Calculated properties

Rb2SrSn2Se4 (C2/m) / DFT (PBEsol) (remark: doubtful) / direction-averaged optical dielectric constant 7.539 / polarization-averaged long-wavelength refractive index 2.746
monoclinic Lu<sub>2</sub>Si<sub>2</sub>O<sub>7</sub> (C2/m, No. 12), at 16 GPa / AM05 / direction-averaged optical dielectric constant 3.368 / polarization-averaged long-wavelength refractive index 1.835; vs observed: Lu2Si2O7 (C2/m): refractive index 1.74 (Ce-doped)
rhombohedral ZnSnS<sub>3</sub> (zinc tin sulfide) (R-3, No. 148) / DFT (PBEsol) (remark: doubtful) / direction-averaged optical dielectric constant 8.017 / polarization-averaged long-wavelength refractive index 2.832
RbK3AuICl2 (Pm) / SOGGA / direction-averaged optical dielectric constant 2.903 / polarization-averaged long-wavelength refractive index 1.704
monoclinic Ga<sub>2</sub>S<sub>2</sub>Te (Cc, No. 9) / DFT (PBEsol) / direction-averaged optical dielectric constant 7.448 / polarization-averaged long-wavelength refractive index 2.729
rhombohedral FrRb<sub>2</sub>Ag<sub>3</sub>Sb<sub>2</sub> (francium rubidium silver antimonide) (R-3m, No. 166) / DFT (PBEsol) (remark: doubtful) / direction-averaged optical dielectric constant 8.419 / polarization-averaged long-wavelength refractive index 2.901
orthorhombic LiTiNO (Pmmn, No. 59) / DFT (PBEsol) (remark: doubtful) / direction-averaged optical dielectric constant 8.904 / polarization-averaged long-wavelength refractive index 2.984
rhombohedral RbK4AuBi2 intermetallic (#166) / DFT (PBEsol) (remark: doubtful) / direction-averaged optical dielectric constant 8.503 / polarization-averaged long-wavelength refractive index 2.916
trigonal BaSrAl<sub>2</sub>Ga<sub>2</sub>O<sub>8</sub> (P-3, No. 147) / r2SCAN+D4 / direction-averaged optical dielectric constant 3.076 / polarization-averaged long-wavelength refractive index 1.754 / double refraction (n<sub>e</sub> − n<sub>o</sub>) -0.044
ordered Cs1.5Rb0.5LiP (Pm, #6), -1.5% uniaxial strain along [100] / r2SCAN+D3(BJ)-ATM / direction-averaged optical dielectric constant 5.451 / polarization-averaged long-wavelength refractive index 2.335
Sr2ThLi2Se5 (C2/m), on the lattice of Sr2ThLi2S5 / DFT (PBEsol) (remark: doubtful) / direction-averaged optical dielectric constant 7.024 / polarization-averaged long-wavelength refractive index 2.650
triclinic AgAlSiTeSe<sub>3</sub> (P1, No. 1) / DFT (PBEsol) / direction-averaged optical dielectric constant 8.328 / polarization-averaged long-wavelength refractive index 2.886